The reaction O-H* + MoCl5 → O-MoCl4* + HCl at a full inhibitor layer of trimethoxy(phenyl)silane (bound by SiPh(OMe)3 + H* → SiC8H11O2* + CH4O; 2.1 per nm²) on amorphous SiO2 with 4.1 OH per nm² (1.45 nm² cell, gas at 10 Pa) was studied in transition-state theory on optB88-vdW//r2SCAN+rVV10 (remark: not checked against measurements; an unconfirmed saddle; one patch of a glass that a learned potential made; the slab has a lower form; with estimated vibrations), where its log10 of the site-normalised net rate (s⁻¹) at 250 °C, parallel reactions not considered equals -1.5, its log10 of the site-normalised net rate (s⁻¹) at 400 °C, parallel reactions not considered equals -1.4 and its log10 of the site-normalised net rate (s⁻¹) at 550 °C, parallel reactions not considered equals -1.3.
The reaction N-H* + Ru(EtCp)2 → N-Ru(EtCp)* + EtCpH (Ru(EtCp)2 = bis(ethylcyclopentadienyl)ruthenium) at a full inhibitor layer of pivalic acid (bound by tBuCOOH + NH2* → C5H9O2* + NH3; 3.4 per nm²) on amorphous Si3N4 film surface with NH2 and NH site densities of 4.3 and 4.3 nm⁻², respectively (surface cell area 1.16 nm², p = 10 Pa) was studied in transition-state theory on r2SCAN+rVV10 (remark: not checked against measurements; a structure isn't fully relaxed; from a constrained structure, not a true saddle; its edge-sharing tetrahedra may be unusually reactive; one patch of a glass that a learned potential made; the final products' energy is unknown; the slab has a lower form; with estimated vibrations), where its log10 of the site-normalised net rate (s⁻¹) at 150 °C, parallel reactions not considered equals -110.6, its log10 of the site-normalised net rate (s⁻¹) at 250 °C, parallel reactions not considered equals -89.8 and its log10 of the site-normalised net rate (s⁻¹) at 350 °C, parallel reactions not considered equals -75.6.